Calculated properties

At the DFT-r2SCAN level, a neutral vacant Si site (site 4 of 4) in TiNi3Si4 in Pmc21 (32-atom cell) shows a mean radial displacement of the defect's first coordination shell (positive outward) of 0.018 Å and a maximum host-atom displacement of 0.143 Å.
At the DFT (LDA) level, substitutional Sb on the Ge site in double perovskite MgLa2GeO6 (1 in 7) shows a total spin moment per cell of 0.999 Bohr magnetons and a maximum local spin moment of 0.267 Bohr magnetons.
At the DFT-r2SCAN level, the (010) facet of Sc6Te2Se in C2/m (3.8 Å film) shows a mean nearest-neighbor separation of 2.795 Å, a film thickness measured between the outermost atomic centers of 3.030 Å and a min. internuclear distance of 2.681 Å.
According to DFT-PBEsol, the (100) surface of RaBiO2I in Cmcm (6.2 Å film) has a conduction band minimum below the vacuum level of 3.74 eV.